{"formula": "Sn4Zn3AgCa2", "sg": "#115", "case": "neutral Sn-site vacancy (site 1 of 3), 30-atom cell, from the pure elements", "xc": "DFT-PBEsol", "remark": "doubtful: it relaxed to a cell whose proportions differ from the given one's by over 8%", "defect formation energy [eV]": 0.40}
{"formula": "Sc8As3Te4S", "sg": "#166", "case": "neutral Sc-site vacancy (next to 3 As and 3 Te), 32-atom cell, from the pure elements", "xc": "r2SCAN+SOC", "remark": "doubtful: it includes the strain energy of another functional's geometry", "defect formation energy [eV]": 2.09}
{"formula": "Ga3Zn3Zr2", "sg": "#47", "case": "neutral Zn-site vacancy (site 1 of 3), 32-atom cell, from the pure elements", "xc": "PET-MAD-S 1.6 (machine-learned potential)", "defect formation energy [eV]": 1.27}
{"formula": "ordered GeS0.25Se0.75", "sg": "#11", "case": "neutral Se-site vacancy (site 1 of 3), 32-atom cell, from the pure elements", "xc": "LAK", "remark": "doubtful: it includes the strain energy of another functional's geometry", "defect formation energy [eV]": 1.96}
{"formula": "Zr3CoPtNiAl3", "sg": "P3", "case": "neutral Co interstitial, 27-atom cell, from the pure elements", "xc": "PET-OMat-S (machine-learned potential)", "defect formation energy [eV]": 2.16}
{"formula": "Mo3TaGe7Si", "sg": "#6", "case": "neutral Ge-site vacancy (next to 5 Ge and 5 Mo), 24-atom cell, from the pure elements", "xc": "r2SCAN+SOC", "remark": "doubtful: it includes the strain energy of another functional's geometry", "defect formation energy [eV]": 3.30}
{"formula": "Sn5Ge5Si2", "sg": "#8", "case": "neutral Si-site vacancy (site 2 of 2), 36-atom cell, from the pure elements", "xc": "optB88-vdW", "remark": "doubtful: it includes the strain energy of another functional's geometry", "defect formation energy [eV]": 0.17}
{"formula": "In5GaP3As3", "sg": "Cm", "case": "neutral As vacancy (site 2 of 3), 36-atom cell, from the pure elements", "xc": "DFT-PBEsol", "remark": "doubtful", "defect formation energy [eV]": 2.44}